First-principles data

At the SCAN+rVV10 level, the point defect P_S in InPd₂S₃ (P-3m1) (1 in 18) shows a DOS within ~0.4 eV of EF of 0.350 states/eV per atom.

At the hybrid DFT (HSE06) level, the point defect Oᵢ⁰ in AlPtMo₆ (P-4m2) (32-atom cell) shows a DOS within ~0.4 eV of EF of 0.473 states/eV per atom.

At the DFT (r2SCAN) level, a neutral Rh-on-Ga antisite in RhPdZnGa (P4mm) (32-atom cell) shows a DOS within ~0.4 eV of EF of 0.341 states/eV per atom.

According to DFT (r2SCAN), the point defect Va_Pt⁰ (site 2 of 5) in Pt₈Y₂P (Cm) (33-atom cell) has a DOS within ~0.4 eV of EF of 0.447 states/eV per atom.